Compound  System  Theory  Shortest bond length Ru-Ru [Å]  Longest bond length Ru-Ru [Å]  Bond length Ru-C (to the adsorbate) [Å]  Bond length Ru-O (to the adsorbate) [Å]
Ru(0001), with a quarter layer of O in hcp hollows (2×2)  surface Ru atom (bonded to 9 Ru, and to C and O of the adsorbate; 1.2 Å below the adsorbate-free surface's top heavy atom; one of 3 alike) beside intact adsorbed Co(CO)3(NO), coverage 0.99 per nm²  r²SCAN+rVV10  2.56  2.74  2.16  2.18